the Σ9 (552)/(-1-12)[1-10] asymmetric tilt grain boundary in fcc Ir by LAK + Landauer transport (remark: the same calculation in r2SCAN missed its lab check) → resistance-area product 0.634 fΩ m², average electron reflection coefficient, incident from the (552) grain 55.2 %, average electron reflection coefficient, incident from the (1̄1̄2) grain 55.6 %, G/A (Landauer) 0.8736 ×10¹⁵ S/m²